Computed values

monoclinic AlPt₃Fe₂(001) surface [P2/m, monoclinic]
functional: DFT-r2SCAN
surface energy: 1.7 J/m2

NaSr3O3F [I-43m], (310) surface
functional: DFT-PBEsol
surface energy: 0.6 J/m2

hexagonal Pd₆TaHf(202̄1) surface [P6₃/mmc, hexagonal]
functional: DFT-r2SCAN
surface energy: 2.0 J/m2

AlW2O6 [P42/mnm], (110) surface
functional: DFT-r2SCAN
surface energy: 1.4 J/m2

Hf3GeSi5 [Cmcm], (133) surface
functional: DFT-r2SCAN
surface energy: 1.5 J/m2

τ4-Al₃FeSi₂(001) surface [Pbcn, orthorhombic], spin polarization neglected
functional: DFT-r2SCAN
surface energy: 1.4 J/m2

orthorhombic SnHgSr₃S₄F₄(100) surface [C222₁, orthorhombic]
functional: DFT-r2SCAN
surface energy: 0.2 J/m2

tetragonal ZnIr₂Ge₂(112) surface [P4̄c2, tetragonal]
functional: DFT-r2SCAN
surface energy: 1.6 J/m2

β-calcium orthosilicate(001) surface
functional: DFT-r2SCAN
surface energy: 1.0 J/m2

Zr4TiAgIn2 [I4/mcm], (321) surface
functional: DFT-r2SCAN
surface energy: 1.5 J/m2

orthorhombic Cu₂SiO₃(010) surface [Amm2, orthorhombic]
functional: DFT-r2SCAN
remark: may be polar
surface energy: 0.9 J/m2

tetragonal YKCs₂H₄F₂(101) surface [I4/mmm, tetragonal]
functional: DFT-r2SCAN
surface energy: 0.3 J/m2